Simulation summary

Si2CGe (Fmm2) | r²SCAN | volume: 16.4 Å³ per atom